DFT results

[r²SCAN+rVV10] clean W(110), reaction Mo(PhEt)2 → C16H19Mo* + H* (by C-H scission; Mo(PhEt)2 = bis(ethylbenzene)molybdenum) at a full inhibitor layer of ethanol (bound by EtOH → C2H5O* + ½ H2; 6.7 per nm²), less one molecule per cell,, slab cell with a surface area of 1.48 nm² (remark: not checked against measurements; the inhibitors move aside, over an unknown barrier; the reference layer relaxed to a lower form): reaction energy (from the separated reactants to the adsorbed products) = -0.35 eV
[r²SCAN+rVV10//rev-vdW-DF2] surface reaction CH3NH_ads → CH3_ads + NH_ads over Ru(10-15) (remark: not checked against measurements): reaction energy (each species adsorbed separately) = -0.56 eV
[optB88-vdW//rev-vdW-DF2] elementary step CH2OH* → HCHO* + H* on β-Mo2N(001) (Mo/N termination) (remark: not checked against measurements; the program warned about an electronic state): reaction energy (each species adsorbed separately) = -0.84 eV
[RPBE//rev-vdW-DF2] decomposition Al(CH3)2Cl* → Al(CH3)2* + Cl* over Al-terminated γ-TiAl(110) (remark: this method puts whole depositions too far uphill): reaction energy (each species adsorbed separately) = 0.33 eV
[optB88-vdW//r²SCAN+rVV10] amorphous HfO2 with 6.7 OH per nm², reaction O-H* + Ru(EtCp)2 → O-Ru(EtCp)* + EtCpH (Ru(EtCp)2 = bis(ethylcyclopentadienyl)ruthenium) at a full inhibitor layer of trimethoxy(propyl)silane (bound by Si(nPr)(OMe)3 + H* → SiC5H13O2* + CH4O; 2.5 per nm²), less one molecule per cell,, 1.19 nm² cell (remark: not checked against measurements; a surface atom is drawn up, over an unknown barrier; one patch of a glass that a learned potential made; the separated products may be too high): reaction energy (from the separated reactants to the separated products) = 2.59 eV
[RPBE//rev-vdW-DF2] surface reaction SiH3OH_ads → SiH3_ads + OH_ads over Mo(321) (remark: not checked against measurements): reaction energy (each species adsorbed separately) = -1.17 eV
[HSE06-D3(BJ)//r²SCAN+rVV10] amorphous MoO3 with 4.1 OH/nm² (model of the native oxide on Mo), reaction O-H* + Hf(NMe2)4 → O-Hf(NMe2)3* + HNMe2 (Hf(NMe2)4 = tetrakis(dimethylamido)hafnium), slab cell with a surface area of 1.46 nm² (remark: not checked against measurements; a structure isn't fully relaxed; its electronic state is in doubt; one patch of a glass that a learned potential made; the path was followed in a higher electronic state): reaction energy (from the separated reactants to the adsorbed products) = -3.17 eV, desorption energy of the gaseous product = 1.31 eV
[rev-vdW-DF2] reaction Al(iPr-amd)(CH3)2* → Al(CH3)2* + iPr-amd* on Cu(111), iPr-amd: N,N'-diisopropylacetamidinate (remark: this method puts whole depositions too far uphill): reaction energy (each species adsorbed separately) = 0.74 eV